{"compound": "C8H7BrClNO", "space_group": "P2_1/c", "method": "HSE", "calculated smallest valence-to-conduction band separation at the same k-point [eV]": 4.49, "calculated energy gap including spin-orbit interaction [eV]": 4.40}
{"compound": "PdFe2Se4", "space_group": "C2/m", "method": "r²SCAN", "closest Fe–Se contact distance [Å]": 2.43, "closest Pd–Se contact distance [Å]": 2.58}
{"compound": "V3OF11", "space_group": "P2_1", "method": "HSE", "calculated E_gap [eV]": 3.9}
{"compound": "C23H38N2O", "space_group": "C2", "method": "r2SCAN+rVV10", "E_f [eV per atom]": -0.2}